| Formula | Symmetry | System | Theory | Remark | Result |
|---|---|---|---|---|---|
| cobalt | #194 | (0001) cleavage with Ir replacing Co atoms at the fracture plane, 4.78 Ir per nm² or 1 per 4 primitive cells of the plane, neutral cell, cut between atomic planes 1.98 Å apart | DFT-PBEsol | - | maximum local magnetic moment at a rigid opening of 2.2 Å 1.78 μ_B; largest magnetic moment on any atom after complete rigid separation 1.79 μ_B |
| OsAl | #221 | freestanding [100]-oriented nanowire, 1.17 nm in diameter,, 24 atoms per repeat, as Al12Os12 | PBEsol on rescaled r²SCAN geometries | functionals differ widely on its moments | highest atom-resolved magnetic moment 0.00 μ_B |
| Ru | P63/mmc | free-standing 0.68 nm thick (11-20) film, 5 atomic layers, with 5 O atoms/nm² adsorbed in an ordered layer on the top face | RPBE on rescaled r²SCAN geometries | functionals differ widely on its moments | highest atom-resolved magnetic moment 0.46 μ_B; min. on-site moment μ_min (negative if antiparallel to μ_max) -0.23 μ_B; Σμ_i over all atoms in the 11-atom cell 0.43 μ_B |
| Mo3Al | #223 | freestanding [111]-oriented nanowire, 0.42 nm in diameter,, 8 atoms per repeat, as Al2Mo6 | PBEsol on rescaled r²SCAN geometries | partly reconstructed from the ideal cut | highest atom-resolved magnetic moment 0.49 μ_B; min. on-site moment μ_min (negative if antiparallel to μ_max) -0.13 μ_B; Σμ_i over all atoms in the 8-atom cell 1.28 μ_B |